With r²SCAN, we obtain for orthorhombic TaNbO5 (Cmcm) a formation energy of -2.86 eV/atom.
With AM05, we obtain for HfZrN (Pm) (remark: doubtful: it includes the strain energy of another functional's geometry) a formation energy of -1.30 eV/atom.